First-principles data

interstitial Cl in amorphous In-Ga-Zn-O with an In:Ga:Zn atomic ratio of 2:1:2 (charge -1, as a chloride ion, with Cl bonded to Zn at 2.57 Å, Ga at 2.60 Å, Zn at 2.63 Å, In at 2.66 Å, In at 2.98 Å) was studied in DFT (r2SCAN) (remark: a learned potential made the glass), where its largest harmonic vibrational wavenumber with only the defect atoms free to move equals 256 cm^-1 and its Bader charge on that Cl atom equals -0.70 e.